Calculated properties

We ran r2SCAN+rVV10 on C₁₅H₁₂F₂N₄O (space group P1̄) and found that its number of electrons in occupied 2p states per N atom is 3.4, its nitrogen 2p band centre (filled states only, valence band top at zero) is -5.31 eV, its number of electrons in occupied 2p states per F atom is 5.3 and its fluorine 2p band centre (filled states only, valence band top at zero) is -6.30 eV.